compound & symmetry & method & calculated band gap E$_g$ [eV] \\
\hline
SrCoIrAs$_2$ & I-4m2 & DFT (r2SCAN) & 0.00 \\
ScSbTe & Pnma & hybrid DFT (HSE06) & 0.27 \\
KLiCdO$_2$ & C2/m & hybrid DFT (HSE06) & 2.62 \\
Cs2YbBr2F2 & I4/mmm & hybrid DFT (HSE06) & 2.91 \\
C$_6$H$_{18}$Cl$_4$MnN$_2$ & P2$_1$/c & hybrid DFT (HSE06) & 5.43 \\
V4Ru5In & P4/mmm & DFT (r2SCAN) & 0.00 \\
FrSc$_5$Se$_8$ & C2/m & r²SCAN+rVV10 & 1.36 \\
ZnIn$_2$Se$_2$S$_2$ & C2 & hybrid DFT (HSE06) & 2.14 \\